r2SCAN+rVV10 with HSE06 band edges gives hexagonal WS<sub>2</sub>(0001) covered by cubic CaSe(100) a barrier height for holes going from CaSe to WS<sub>2</sub> of 0.37 eV and a barrier height for electrons going from WS<sub>2</sub> to CaSe of 1.71 eV.

HSE06 predicts that tetragonal Si<sub>3</sub>Ge(112) [diamond structure (110)] covered by chalcopyrite MgGeP<sub>2</sub>(110) (remark: not checked against measurements) has a barrier height for holes going from MgGeP<sub>2</sub> to Si<sub>3</sub>Ge of -0.97 eV and a barrier height for electrons going from Si<sub>3</sub>Ge to MgGeP<sub>2</sub> of 0.27 eV.